With MACE-MPA-0 (machine-learned potential), we obtain for ordered PbSe₀.₇₅Te₀.₂₅ (No. 44) (remark: doubtful: it relaxed to a cell whose proportions differ from the given one's by over 8%; without LO-TO splitting) a highest phonon wavenumber at q = 0 (without LO–TO splitting) of 134 1/cm.
With r²SCAN, we obtain for TaWV₂S₈ (No. 25) a magnetic moment of 0.2 μB/atom.